Computed values

formula & case & theory & remark & energy relative to the preferred form with site symmetry m [eV] & mean NN distance d$_{NN}$ of F [Å] & F off-centering distance [Å] & total magnetic moment per dopant [μB] \\
\hline
F-substituted 2H-MoSe$_{2}$ (P63/mmc, 1% of Se replaced, N_F = 3.2×10²⁰ cm⁻³) & bulk layered crystal, periodic array of neutral dopants, at the undoped r2SCAN+rVV10 lattice, a competing form, site symmetry 3m & r2SCAN+rVV10 & not checked against measurements & 0.20 & 2.273 & 0.39 & 0.99 \\